Calculated properties

Ge interstitial near the interface between HfO2/SiO2 and Si0.75Ge0.25(001) strained to Si, 0.3 Å into the Si0.75Ge0.25 from interface 4, the lower (001) face of Si0.75Ge0.25 against SiO2, bonded to 3 Ge + 2 Si at charge +2, bonded to 1 Ge + 1 H + 1 Si at charge -1
functional: TASK
remark: one site in one model; one charge is only metastable; the defect moves or rebonds away from this site; the same calculation in HSE06 missed its lab check
thermodynamic charge transition level ε(+2/0) referenced to the Si0.75Ge0.25 valence band maximum: -0.59 eV
thermodynamic charge transition level ε(+1/0) referenced to the Si0.75Ge0.25 valence band maximum: -0.90 eV
thermodynamic charge transition level ε(0/-1) referenced to the Si0.75Ge0.25 valence band maximum: 1.48 eV

C on O's site with added H near the interface of amorphous HfO2 on amorphous InGaZnO4, 3.1 Å into the amorphous InGaZnO4 from interface 1
functional: HISS
remark: one site in one model; one charge is only metastable; the glass itself may hold the carrier; includes a wider rearrangement of the stack; its depth differs with its charge; the same calculation in HSE06 missed its lab check
+2/+1 trap level above the valence band edge of amorphous InGaZnO4: 3.71 eV

amorphous In-Ga-Zn oxide (In:Ga:Zn = 2:1:1), O atom (neighbours Ga at 1.92 Å (which has 4 O), Zn at 2.13 Å (4 O), Zn at 2.13 Å (4 O), In at 2.28 Å (4 O); 4.52 Å from the defect) at an O vacancy (charge +1; the missing O was bonded to 2 In, 1 Ga and 1 Zn; nearest metals Ga at 2.2 Å, Zn at 2.2 Å, In at 2.4 Å, In at 2.7 Å and In at 3.2 Å)
functional: DFT-r2SCAN
remark: not checked against measurements; a learned potential made the glass; this form is never the stable one in HSE06
¹⁷O Fermi contact term: -60.7 MHz
¹⁷O hyperfine principal value (smallest in magnitude): -52.3 MHz
¹⁷O hyperfine tensor eigenvalue of second-largest magnitude: -52.5 MHz
¹⁷O hyperfine tensor eigenvalue of greatest magnitude: -77.2 MHz

amorphous indium zinc oxide with an atomic In:Zn ratio of 1:3, O atom (bonded to 2 In and 2 Zn at 1.97 to 2.25 Å), undefected host, quenched structure no. 7
functional: DFT-r2SCAN
remark: such values missed their lab check; a learned potential made the glass
¹⁷O quadrupole coupling C_Q (eQV_zz/h): 1.57 MHz
electric-field-gradient (EFG) asymmetry η: 0.61

Si(110) surface with each topmost Si atom bonded to one H atom, etch step (*Si)(*SiH)2SiF + F(g) → (*SiH)2SiF2 + *Si• (F• breaking the Si-Si back bond), 1.25 nm² surface cell
functional: HSE06-D3(BJ)//r²SCAN+rVV10 with a ωB97M-V cluster correction
remark: not checked against measurements
energy of the product state with respect to the non-interacting reactants: -3.60 eV

gaseous RuBr3, name: ruthenium tribromide
functional: G0W0@ωB97X-D3(BJ)//ωB97X-D3(BJ)
remark: not checked against measurements
binding energy of occupied level 13 counted down from the HOMO, degenerate levels counted once: 12.5 eV
binding energy of occupied level 14 counted down from the HOMO, degenerate levels counted once: 13.0 eV
binding energy of occupied level 15 counted down from the HOMO, degenerate levels counted once: 13.1 eV
binding energy of occupied level 16 counted down from the HOMO, degenerate levels counted once: 13.4 eV
binding energy of occupied level 17 counted down from the HOMO, degenerate levels counted once: 13.4 eV
binding energy of occupied level 18 counted down from the HOMO, degenerate levels counted once: 14.1 eV

hexagonal boron nitride, vacancy-beryllium pair (VB–BeB), at the measured lattice, charge -1, spin 1/2, about C1 symmetry, nucleus: N with 1 B at 1.44 Å, 1 N at 1.59 Å and 1 Be at 1.75 Å, 2.66 Å from the atom with the most spin
functional: r²SCAN on HSE06 geometries
¹⁴N quadrupole coupling constant e²qQ/h: 6.97 MHz
local spin population from Voronoi analysis: 0.042 electrons

a-InGaZnO (In:Ga:Zn = 4:2:3), O atom (bonded to 1 In and 2 Zn; 2.76 Å from the defect) at an O vacancy with one H 2.8 Å away (charge -1; as H on metal; the missing O was bonded to 3 In; the metals nearest to the vacant site are In at 1.9 Å, In at 2.0 Å, In at 2.5 Å, In at 3.1 Å and In at 3.2 Å)
functional: DFT-r2SCAN
remark: not checked against measurements; a learned potential made the glass; metals trap two of the electrons, and in HSE06 such forms are almost never as stable as charge +1; without the cell's charged background, about 0.2 eV higher per unit of positive charge; with the core hole its sign may differ
O 1s BE shift (initial state only) vs. mean O BE of the defect-free film: -0.44 eV
O 1s binding energy shift without final-state effects, relative to the same atom in the absence of the defect: 0.09 eV

gas-phase dissociative electron attachment e⁻ + VEt3(OH) → VEt2(OH) + C2H5⁻
functional: r²SCAN-D4//ωB97X-D3(BJ)
remark: not checked against measurements
thermodynamic threshold (T = 0 K): 2.49 eV

W-site Mg in amorphous W39Si23N38, average over sites
functional: DFT-r2SCAN
remark: not checked against measurements; a learned potential made the glass; some hops don't start from their lowest state; some hops end in hardly any well; sites were chosen for an easy hop of the host's atom
migration barrier into a neighboring W vacancy: 0.51 eV

ferroelectric orthorhombic (Pca2_1) Hf0.5Zr0.5O2(111) sandwiched between short-circuited Pt(111) electrodes, 6 cation planes thick, ordered alloy, fcc Pt strained to fit the film, abrupt single-domain model, polarization counted from cubic fluorite, with La in place of all the outermost cations and 1/2 O removed for each outermost cation at its top interface, polarized toward the top interface
functional: LDA on r²SCAN+rVV10 geometries
remark: not checked against measurements; an electrode reconstructed; an electrode reconstructed in the reference capacitor
shift in the top-electrode electron injection barrier, referenced to the stoichiometric interface: 0.54 eV

TaBr adsorbed on Cl-precovered (3.9 nm⁻²) Si-terminated TaSi2(10-12), surface cell area 1.53 nm²
functional: RPBE//rev-vdW-DF2
remark: the same calculation in rev-vdW-DF2 missed its lab check on clean surfaces; the layer rearranges into a higher form than its reference, and a lower one may exist
formation energy (reference species: Ta(s), HBr(g), H2(g)): -1.62 eV
change in adsorption energy relative to the clean surface (positive = weaker binding): 0.06 eV

antipolar orthorhombic (Pbca) HfO2 doped with 12.5 cat.% Sc, charge-compensated by oxygen vacancies on 3.12% of the O sites, in-plane lattice fixed to the polar phase's (111) plane at 0% biaxial strain, most stable orientation of this phase, one Hf28Sc4O62 special quasirandom structure
functional: DFT-PBEsol
remark: not checked against measurements
energy relative to the polar orthorhombic Pca2_1 film: -5.7 meV per formula unit

amorphous indium zinc oxide with an atomic In:Zn ratio of 1:1, O atom (bonded to 3 In and 1 Zn; 3.03 Å from the defect) at an O vacancy (charge +2; the missing O was bonded to 3 In and 1 Zn; nearest metals Zn at 1.8 Å, In at 2.5 Å, In at 2.7 Å, In at 2.7 Å and Zn at 3.0 Å)
functional: HSE06 on r²SCAN geometries
remark: such values missed their lab check; a learned potential made the glass; includes a lasting rearrangement of the glass; the sign means little, as η is near 1
¹⁷O quadrupole coupling C_Q (eQV_zz/h): -1.43 MHz

perovskite (SrZrO3)_8 cell with 1 H inserted interstitially and Sc occupying 1 of the Zr positions, lowest-energy configuration found, zero stress, space group P1, pseudocubic axes with a ≤ b ≤ c
functional: PBEsol on r²SCAN+rVV10 geometries
remark: not checked against measurements
a-axis Born effective charge averaged over the Sc atoms: 4.48 e
average Born effective charge of Sc along the b axis: 4.58 e
average Born effective charge of Sc along the c axis: 3.87 e
a-axis Born effective charge averaged over the O atoms: -2.76 e
average Born effective charge of O along the b axis: -2.75 e
average Born effective charge of O along the c axis: -2.70 e

amorphous InGaZnO4 with 6.9 OH per nm², band of the C-C stretch of CH3 bonded to C (mixed with the rock of CH3 bonded to C; antisymmetric N-C stretch of CH2 bonded to C and N; the higher in wavenumber of 2 such; one mode per cell) at the reacting site before the step O-H* + O-SiH2(NEt2)* → (O)2SiH2* + HNEt2 (earlier: SiH2(NEt2)2 binds at O-H and loses NEt2 as HNEt2), 1.2 nm² cell
functional: DFT-PBEsol
remark: such values missed their lab check in r2SCAN+rVV10; one small patch, and a learned potential made the glass
harmonic wavenumber: 1053 cm⁻¹

bare TiN(100) surface with no adsorbates, band of the Ti-O stretch of O bonded to Mo and Ti (the lower in wavenumber of 2 such; one mode per cell) at the reacting site after the step MoO2Cl2 → MoO2Cl* + Cl*, cell area 1.2 nm²
functional: r²SCAN+rVV10
remark: not checked against measurements; the product may have lower forms
IR intensity per cell with the field normal to the surface: 4.3 km/mol

beta-gallium sesquioxide, lead incorporated on the gallium sublattice (PbGa), on Ga bonded to 6 O at 2.00 Å on average, magnetization 0 μB per cell at charge +1 and 1 μB per cell at charge 0
functional: DFT-HSE06
remark: one charge is never the lowest (negative U)
configuration-coordinate difference ΔQ between the q = +1 and q = 0 equilibrium geometries: 2.41 amu^½ Å
maximum displacement of any atom between the q = +1 and q = 0 geometries: 0.18 Å

S diffusion along the Σ11 symmetric tilt grain boundary of fcc Ag with boundary plane (113) and tilt axis [1-10]
functional: DFT-PBEsol
remark: the same calculation in r2SCAN missed its lab check
activation energy for migration of the S–vacancy pair on Ag sites along [1-10]: 0.54 eV
activation energy for migration of the S–vacancy pair on Ag sites along [33-2]: 0.79 eV
Em of the S interstitial/interstitialcy along [1-10]: 0.89 eV
Em of the S interstitial/interstitialcy along [33-2]: 1.06 eV

amorphous indium gallium oxide with an atomic In:Ga ratio of 2:1, O atom (neighbours In at 2.05 Å (which has 6 O), In at 2.08 Å (6 O), In at 2.15 Å (6 O)), defect-free quenched configuration #6, spectral broadening 1 eV, measured ZnO peak used as the energy calibration standard
functional: LAK with a full core hole on r²SCAN geometries
remark: not checked against measurements; a learned potential made the glass
oxygen K-edge photoabsorption cross section at peak 1 of 3: 0.98 Mb
O K-edge absorption cross section at the 2nd of 3 peaks: 0.73 Mb
photoabsorption cross-section σ at the 3rd of 3 O K-edge peaks: 0.75 Mb

amorphous In-Ga-Zn oxide (In:Ga:Zn = 1:1:2), In atom (bonded to 5 O; 3.64 Å from the defect) at interstitial H (charge -1; as H on metal; nearest metals Ga at 1.7 Å, In at 1.9 Å, Zn at 2.8 Å, Zn at 2.9 Å and Zn at 3.2 Å)
functional: LAK on r²SCAN geometries
remark: such values missed their lab check, which had only other elements; a learned potential made the glass; usually not the lowest form at this charge
C_Q(¹¹⁵In): 257 MHz

Ga in place of Ti at the head-to-tail 90° domain wall on (101) in tetragonal PbTiO3, charge -1, defect at (0.5, 0.5, 0.5) of the non-polar parent's cell, one defect per 89 Å² of wall
functional: r²SCAN+rVV10
minimum bond length at Ga in the minimum-energy configuration at the domain wall: 1.89 Å
Bader charge of Ga at its most stable site at the domain wall: 2.00 e
shortest bond distance around Ga in the more stable domain: 1.86 Å
Bader charge on Ga in the energetically favoured domain: 1.99 e

an O vacancy near the interface of monoclinic ZrO2(001) on amorphous SiO2, 3.5 Å into the amorphous SiO2 from interface 2, at a site bonded to 2 Si, Fermi level at the VBM of monoclinic ZrO2, against O2 molecules
functional: HISS
remark: one site in one model; a nearby site is lower; a lower state of another sort isn't counted; includes a wider rearrangement of the stack; not checked against measurements
E_form(q = +2): -0.01 eV

F-43m InSb host with mercury incorporated at 3.12% of the indium lattice positions (4.5×10²⁰ cm⁻³), neutral dopants in a periodic supercell, lattice constants fixed at the undoped r2SCAN+rVV10 values, without SOC
functional: HSE06 on r²SCAN geometries
remark: this method missed its lab check
upward shift of the absorption onset energy: 0.334 eV
hole optical effective mass: 0.366 m₀
bare plasma energy: 1.30 eV

SiHCl2 on Si-terminated tetragonal MoSi2(112) with 6.5 preadsorbed Br atoms per nm², surface cell area 1.24 nm²
functional: rev-vdW-DF2
remark: this method missed its lab check on clean surfaces; the surface itself rearranges; the layer rearranges into a higher form than its reference, and a lower one may exist; the layer has a lower arrangement that the search missed
energy of formation from HCl(g), SiH4(g) and H2(g): -1.73 eV

interstitial O in amorphous In-Zn-O with an In/Zn atomic ratio of 2/1
functional: DFT-HSE06
remark: a learned potential made the glass; not checked against measurements, and a related check on crystals missed
std. dev. of the charge-state transition level ε(0/-2) over sites: 0.18 eV

loss of N(CH3)2 from Ta(N(CH3)2)5(NH3)* to give Ta(N(CH3)2)4(NH3)* + N(CH3)2* on N-terminated ε-TaN(10-11)
functional: RPBE//rev-vdW-DF2
remark: the top lies below the separated reactants or products
intrinsic activation energy of the surface step, from the adsorbed reactant: -0.08 eV

regular N atom near the interface of nitrided SiO2 on the polar faces of 4H-SiC, 1.0 Å into the 4H-SiC from interface 2, the C face, (000-1), of 4H-SiC against nitrided SiO2, total charge +1, reaction: H in a bond of the channel → H on the interface's N
functional: r²SCAN + harmonic transition-state theory
remark: one path at one site in one model; the reactants have a lower arrangement; only H's modes are counted; no tunnelling; not checked against measurements
hydrogen-to-deuterium isotope effect on the forward reaction rate at 125 °C: 2.9
hydrogen-to-deuterium isotope effect on the forward reaction rate at 400 °C: 2.1

H-covered Rh(111) at a coverage of 24.1 H atoms/nm², starting from the clean surface, reaction H(g) → H(surface), 0.75 nm² surface cell
functional: RPBE//r²SCAN+rVV10
remark: r2SCAN+rVV10 missed its lab check; a rebuilt layer, which a real surface needn't reach; r2SCAN+rVV10's magnetism here may be an artefact
cumulative average reaction energy up to this coverage, starting from zero: -2.40 eV

zinc-blende ZnSe (F-43m), vacancy of Se next to a vacancy of Zn, in its lowest form at each charge
functional: DFT-r2SCAN
remark: not checked against measurements
V_rel (q = 0): 2.1 Å3
dE_f/dε for biaxial strain in the (001) plane, tension positive, q = 0: -7 meV/%
lowest slope of formation energy vs. tensile strain among defect orientations, uniaxial stress along [110], charge 0: -11 meV/%
rate of change of the formation energy with uniaxial-stress tensile strain along [110], q = 0, highest value over orientations: 4 meV/%

reaction HI* → H* + I* on Ru(0001) precovered with 2.9 tmm per nm², 1.02 nm² cell, tmm: trimethylenemethane
functional: harmonic transition-state theory on optB88-vdW//rev-vdW-DF2
remark: the same calculation in rev-vdW-DF2 missed its lab check on clean surfaces' barriers; any barrier to entering the layer is left out
log10 of the reactive uptake coefficient at 300 °C, excluding site blocking by the layer: -3.2

(0001) face of beta-Si3N4 with surface densities of 6.0 nm⁻² F and 6.0 nm⁻² NH, C atom (in CH3; bonded to 3 H, and to Si of the surface) of reacted HfCp2Me2 (split into C11H13FHf (with F from the slab, with no bond to the surface) and CH3 (on Si)), areal coverage of 0.67 per square nanometer
functional: PBEsol ΔSCF on r²SCAN+rVV10 geometries
remark: not checked against measurements; other products may be lower
core-level C 1s binding-energy shift (relative to C bonded to 3 H and Hf in gaseous HfCp2Me2): 0.82 eV